Q: What does hybrid DFT (HSE06) give for Cu2TaW3 (Cmmm) (+3% uniaxial strain along [010])?
A: The DOS near E_F (about ±0.2 eV) is 0.589 states/eV per atom, the strain energy is 11.74 meV per atom and the uniaxial stress (tension positive) is 8.493 GPa.

Q: What does DFT (PBEsol) give for Sc2InAuSe4 (P2/m)?
A: The DOS near E_F (about ±0.2 eV) is 0.132 states/eV per atom.

Task: estimate the DFT (PBEsol) result for NbNi2Si4Zr (P4mm).
Answer: DOS near E_F (about ±0.2 eV) 0.708 states/eV per atom

Task: estimate the DFT-LDA result for Na2WBr6 (Fm-3m).
Answer: DOS near E_F (about ±0.2 eV) 0.810 states/eV per atom

Q: What does v2-sregTM give for Ti3NbMn4 (Pmmm) (+6.75% shear strain between [010] and [100])?
A: The DOS near E_F (about ±0.2 eV) is 0.991 states/eV per atom.

Q: What does optB88-vdW give for InPd6Te (P4/mmm) (+1% uniaxial strain along [110])?
A: The DOS near E_F (about ±0.2 eV) is 0.613 states/eV per atom, the strain energy is 0.482 meV per atom and the uniaxial stress (tension positive) is 0.948 GPa.

Q: What does DFT (PBEsol) give for ordered CdSe0.5Te0.5 (P4/nmm) (+3% uniaxial strain along [100])?
A: The DOS near E_F (about ±0.2 eV) is 0.345 states/eV per atom, the strain energy is 3.610 meV per atom and the uniaxial stress (tension positive) is 1.543 GPa.

Task: estimate the BEEF-vdW result for Fe4NiPt5 (P4/mmm) (at 1.5 GPa).
Answer: DOS near E_F (about ±0.2 eV) 0.881 states/eV per atom, spin polarisation of the electronic states near the Fermi level -50.32 % and highest spin magnetic moment among all atomic sites 2.974 Bohr magnetons

Q: What does GAM give for Ga2O2ScY5 (Amm2) (+4.5% shear strain between [010] and [100])?
A: The DOS near E_F (about ±0.2 eV) is 0.753 states/eV per atom.

Task: estimate the DFT-LDA result for S6Ti2W (P-6m2).
Answer: DOS near E_F (about ±0.2 eV) 0.268 states/eV per atom

Task: estimate the DFT (PBEsol) result for MnNiZr6 (I4/mmm).
Answer: DOS near E_F (about ±0.2 eV) 1.163 states/eV per atom

Task: estimate the DFT (r2SCAN) result for InO4W (Cmmm) (-2% uniaxial strain along [010]) (remark: doubtful: the average over energy may be far from the value at the Fermi level itself, and can even change the other way).
Answer: DOS near E_F (about ±0.2 eV) 0.210 states/eV per atom

Q: What does GAM give for Sc2AlSi2 (Immm)?
A: The DOS near E_F (about ±0.2 eV) is 0.427 states/eV per atom.

Q: What does LDA (VWN) give for AuCu (Pm-3m) (-2.4% biaxial strain in the (001) plane)?
A: The DOS near E_F (about ±0.2 eV) is 0.308 states/eV per atom and the average Fermi velocity is 10.48 10⁵ m/s.

Task: estimate the DFT (PBEsol) result for CuPd2Sn4 (C2/m).
Answer: DOS near E_F (about ±0.2 eV) 0.328 states/eV per atom

Q: What does hybrid DFT (HSE06) give for FePt2Ni (P4/mmm) (+0.75% biaxial strain in the (001) plane)?
A: The DOS near E_F (about ±0.2 eV) is 0.255 states/eV per atom, the spin polarisation of the electronic states near the Fermi level is -40.64 % and the highest spin magnetic moment among all atomic sites is 3.746 Bohr magnetons.

Task: estimate the DFT (r2SCAN) result for AuCNi3 (Pm-3m) (on the lattice of Ni3AuO).
Answer: DOS near E_F (about ±0.2 eV) 0.652 states/eV per atom, spin polarisation of the electronic states near the Fermi level 15.32 %, isotropic shear modulus μ (Hill approximation) 67.11 GPa, Young's modulus (Voigt–Reuss–Hill average) 181.4 GPa, c11 326.8 GPa and c12 142.5 GPa

Task: estimate the SCC-DFTB (tight binding) result for face-centered cubic elemental silver (+1.5% biaxial strain in the (111) plane).
Answer: DOS near E_F (about ±0.2 eV) 0.338 states/eV per atom, average Fermi velocity 11.67 10⁵ m/s, strain energy 3.375 meV per atom and average in-plane stress (tensile positive) 1.841 GPa

Q: What does r2SCAN+rVV10 give for TiMoTaSe6 (P3m1)?
A: The DOS near E_F (about ±0.2 eV) is 0.446 states/eV per atom, the isotropic shear modulus μ (Hill approximation) is 29.50 GPa, the Young's modulus (Voigt–Reuss–Hill average) is 71.85 GPa, the c11 is 138.2 GPa, the c12 is 25.45 GPa and the c13 is 16.80 GPa.

Task: estimate the DFT (r2SCAN) result for MgLa2Zn3 (P4/mmm) (+3% shear strain between [110] and [001]).
Answer: DOS near E_F (about ±0.2 eV) 0.764 states/eV per atom, strain energy 1.928 meV per atom and shear stress 0.882 GPa

Task: estimate the DFT (PBEsol) result for Cu2LaLuNi2 (P-3m1).
Answer: DOS near E_F (about ±0.2 eV) 0.620 states/eV per atom

Task: estimate the BEEF-vdW result for LaCoPb6 (P4/mmm).
Answer: DOS near E_F (about ±0.2 eV) 0.854 states/eV per atom

Task: estimate the DFT (r2SCAN) result for Ag4Ba2GaIn3 (P-4m2) (+1% uniaxial strain along [110]).
Answer: DOS near E_F (about ±0.2 eV) 0.644 states/eV per atom, strain energy 0.144 meV per atom and uniaxial stress (tension positive) 0.225 GPa

Q: What does AM05 give for RuCu5 (Cmmm) (at 5 GPa)?
A: The DOS near E_F (about ±0.2 eV) is 0.803 states/eV per atom.